RhPt2Al3 (space group P4/mmm) by PET-OMAD-S (machine-learned potential) -> shear modulus (Hill average) 47.43 GPa, Young's modulus (Hill average) 131.3 GPa, elastic constant C11 214.8 GPa, elastic constant C12 185.1 GPa, elastic constant C13 171.1 GPa, elastic constant C33 218.1 GPa
Ba4BiO2P2SbZn4 (space group P1, no. 1) by LAK (remark: doubtful: it includes the strain energy of another functional's geometry) -> energy of mixing from Ba2Zn2PSbO and Ba2Zn2PBiO in the Cm structure 0.505 meV/atom
cubic Y2O3 (space group Ia-3), Nb substituting for Y (site 1 of 2), 1 in 16 by r2SCAN+D3(BJ) -> substitution energy 4.76 eV
GeSi (space group Amm2, no. 38), neutral vacant Si site (VSi) (next to 3 Ge and 1 Si), 32-atom supercell at +1.5% equibiaxial strain parallel to (10-10), Ge-rich growth conditions by DFT-HSE06 (remark: doubtful: it includes the strain energy of another functional's geometry) -> defect formation energy 3.27 eV
Hf-Ta-Nb compound HfTaNb (space group P3m1, no. 156) by DFT-HSE06 -> density of states within about 0.4 eV of the Fermi level 0.999 states/eV per atom
MnGaGe (space group P4/nmm), Hf substituting for Mn, 1 in 8 by DFT-r2SCAN -> density of states within about 0.4 eV of the Fermi level 0.450 states/eV per atom, spin polarisation near the Fermi level -13.10 %, net spin moment of the cell 20.71 μB, largest spin moment on one atom 3.332 μB
ZrMoZn4 (space group F-43m), Mn substituting for Mo, 1 in 4 by DFT-r2SCAN -> substitution energy -0.25 eV
AgAsNi2O6 (space group R3, no. 146), neutral vacant As site (VAs), relative to the pure elements, supercell of 40 atoms by DFT-PBEsol -> defect formation energy 5.87 eV